nitrided SiO2 film on the polar 4H-SiC surfaces, O atom (bonded to 2 Si at 1.61 to 1.63 Å with an angle of 171°; 2.7 Å from the defect's centre; 1.4 Å into the amorphous SiO2 from the interface at the C face (000-1) of 4H-SiC) at a C dangling bond (backed by three Si) with added F (charge 0; 0.2 Å into the 4H-SiC from the interface at the C face (000-1) of 4H-SiC) in a stack by r2SCAN ΔSCF on HSE06 geometries (remark: atoms' shifts narrowly missed their lab check; one small model of the interface) => core-level O 1s binding-energy shift (relative to the same atom without the defect) -0.18 eV
a rearranged form of bare C54-TiSi2(001), after adsorbing 7.7 Br per nm², 1.57 nm² cell by rev-vdW-DF2//r2SCAN+rVV10 (remark: a rebuilt layer, which a real surface needn't reach) => work function 5.40 eV, change in work function from the unmodified surface 0.82 eV
zinc-blende SiGe (space group F-43m), Mn on Si's site, an ordered alloy, charge -1, spin 2, about Cs symmetry, nucleus: Ge with 3 Si at 2.37 to 2.39 Å and 1 Mn at 2.52 Å, 2.52 Å from the atom with the most spin by HSE (remark: may be spin-contaminated; the isotropic part lacks core polarization) => principal ⁷³Ge hyperfine value (smallest in size) 11.6 MHz, principal ⁷³Ge hyperfine value (middle in size) 11.7 MHz, principal ⁷³Ge hyperfine value (largest in size) 22.0 MHz
V2N (space group P-31m), cadmium diffusing interstitially by r²SCAN => Bader charge of Cd (at the transition state) -0.14 e, magnetic moment of Cd (at the transition state) 0 μB, relaxation volume (at the transition state) 18.3 Å³, shortest Cd-V distance (at the transition state) 2.27 Å, shortest Cd-N distance (at the transition state) 2.53 Å